Calculated properties

We ran PBE+D3(BJ) on monoclinic HfVSe4 (space group P2/m) and found that its mean atomic volume is 21.4 Å³ per atom.
When 2H-SnS2 (space group P-3m1) is calculated with PBE+D3(BJ), the mean atomic volume is 22.5 Å³ per atom.